Computed values

Formula, Space group, Method, Spin polarisation of the current along its most favourable direction [%], Maximal altermagnetic spin-splitting energy [eV], Mean altermagnetic spin-splitting energy ⟨ΔE⟩ [eV], Energy of the lowest non-altermagnetic order relative to the lowest altermagnetic order [meV per magnetic atom]
Tl2Cu2PdO4, I4/mmm, r2SCAN+rVV10, 0.0, 0.00, 0.000, -0.7